Simulation summary

mBEEF gives LiSmSe2 [R-3m] a density of electronic states g(E) within roughly 0.2 eV on either side of the Fermi level of 0.693 states/eV per atom, an average Fermi velocity of 1.365 10⁵ m/s, a spin polarisation near the Fermi level of 98.92 % and a maximum spin magnetic moment on a single atom of 5.228 μ_B.
DFT-PBEsol gives tetragonal intermetallic Ca<sub>3</sub>YPt<sub>4</sub> [I4/mmm, no. 139] (+0.75% uniaxial strain along [001]) a density of electronic states g(E) within roughly 0.2 eV on either side of the Fermi level of 0.312 states/eV per atom, a strain energy of 0.298 meV/atom and a uniaxial stress σ (positive in tension) of 0.665 GPa.
MACE-MPA-0 (machine-learned potential) predicts that tetragonal uranium tin sulfide USnS [P4/nmm, no. 129] has a G<sub>Hill</sub> of 52.69 GPa, an E<sub>Hill</sub> of 126.8 GPa, an elastic tensor component C<sub>11</sub> of 149.9 GPa, an elastic tensor component C<sub>12</sub> of 87.29 GPa, an elastic tensor component C<sub>13</sub> of 17.29 GPa and an elastic tensor component C<sub>33</sub> of 121.2 GPa.
DFT-PBEsol gives monoclinic gold silver chloride AuAgCl<sub>5</sub> [C2/m, no. 12] (remark: doubtful: the cells may differ in a second way, such as a distortion that only some of them made, so their differences needn't come from the stated change) a density of electronic states g(E) within roughly 0.2 eV on either side of the Fermi level of 0.185 states/eV per atom.